{"formula": "bare In0.5Ga0.5As (110) substrate", "case": "S atom (in F3S, which has no bond to the surface; bonded to 3 F) of reacted SF6 (split into F3S (with no bond to the surface), F (on In), F (on As) and F (on Ga)), areal coverage of 0.69 per square nanometer", "xc": "r2SCAN ΔSCF on r2SCAN+rVV10 geometries", "remark": "not checked against measurements; the alloy is an ordered stand-in; other products may be lower", "S 2p3/2 BE shift, initial-state part (reference: S bonded to 6 F in gas-phase SF6) [eV]": -2.67}